Within DFT-PBEsol, Cu2AgF3 (P-3m1) is found to have a largest local spin magnetic moment μ_spin of 0.157 μB.

An atomically thin sheet of germanium selenide (GeSe) (in-plane εxx = εyy = +1.5%) was studied in DFT-PBE, where its mean distance to the closest neighbouring atom equals 2.534 Å, its thickness t measured between outermost atomic centres equals 2.579 Å, its distance from selenium to the closest atom in its first coordination shell equals 2.534 Å and its distance from Se to its farthest first-shell neighbor equals 2.677 Å.

Within PET-MAD-S 1.6 (machine-learned potential), Zr3PtS8 (R-3m) is found to have a shear modulus (VRH average) of 24.65 GPa, a Young's modulus E in the Hill approximation of 61.81 GPa, a C11 of 86.80 GPa, a C12 of 25.57 GPa, a C13 of 18.49 GPa and a C33 of 78.87 GPa.

M-yttrium tantalate was studied in SCAN (remark: doubtful: it includes the strain energy of another functional's geometry), where its relative energy vs. the P-4m2 polymorph equals -247.8 meV atom⁻¹.

Within PW91, Li2AuAl3O6 (C2/m) is found to have a directionally averaged hole effective mass (harmonic mean) of 0.405 m0.

Within DFT-PBEsol, ZrPN3 (Amm2) (remark: without LO-TO splitting) is found to have a highest-frequency Γ mode without LO–TO splitting of 1084 cm-1.

Within DFT (LDA), Mn6IrNiN2 (P4/mmm) is found to have a cell parameter a of 3.658 Å, a c-axis lattice parameter of 7.307 Å, a mass per unit volume of 10.34 g/cm3 and a mean distance to the closest neighbouring atom of 1.973 Å.

Within AM05, wurtzite aluminum nitride is found to have a bulk modulus K of 201 GPa. In experiments on it, the bulk modulus is 201 GPa (ceramic, hot pressed, 1% porosity).

Within PBE0@PBE, Ga3Al3NP5 (Cm) (uniaxially strained by +3% along [010], zero transverse strain) is found to have a calculated Eg^dir of 1.264 eV.

Within rev-vdW-DF2, hexagonal Ge2Sb2Te5 (P-3m1) (-1% uniaxial strain along [1-100]) is found to have a cell parameter a of 4.246 Å, a c-axis lattice parameter of 17.21 Å, a mass per unit volume of 6.309 g/cm3, a mean distance to the closest neighbouring atom of 2.991 Å, a distance from tellurium to the closest atom in its first coordination shell of 2.976 Å and a distance from Te to its farthest first-shell neighbor of 3.191 Å. As measured, unstrained Ge2Sb2Te5 (trigonal, P-3m1) has a = 4.225 Å and a density of 6.441 g/cm³ (X-ray density).

WSiC2 (Pmn2_1) ((010) in-plane biaxial strain of +2.25%) was studied in DFT-r2SCAN, where its DOS near EF (about ±0.2 eV) equals 0.429 states/eV per atom.

Within DFT-PBEsol, W3Ge2Si4 (I4/mmm) ((001) in-plane biaxial strain of +2.25%) is found to have a cell parameter a of 3.312 Å, a c-axis lattice parameter of 23.64 Å, a mass per unit volume of 10.37 g/cm3, a mean distance to the closest neighbouring atom of 2.596 Å, a distance from germanium to the closest atom in its first coordination shell of 2.652 Å and a distance from Ge to its farthest first-shell neighbor of 2.717 Å.

Within revPBE, RuNiCo2 (P4/mmm) (at 6 GPa) is found to have an average volume per atom of 12 Å³ per atom.

Within MACE-MPA-0 (machine-learned potential), spinel tricobalt tetrasulfide (uniaxially strained by +1.5% along [001], zero transverse strain) is found to have an energy difference ΔE with respect to the unstrained lattice of 2.016 meV atom⁻¹ and an axial stress under uniaxial loading (tensile positive) of 2.962 GPa.

Zn5S2SeTe2 (C222) was studied in Stillinger-Weber (force field), where its average volume per atom equals 24 Å³ per atom.

Within DFT-PBE, YMnBi2 (I4/mmm) (+4.5% biaxial strain in the (100) plane) is found to have a c-axis lattice parameter of 22.14 Å, a mass per unit volume of 8.509 g/cm3, a mean distance to the closest neighbouring atom of 3.065 Å, a distance from manganese to the closest atom in its first coordination shell of 2.909 Å, a distance from Mn to its farthest first-shell neighbor of 3.731 Å and a strain perpendicular to the (100) plane of -3.808 %.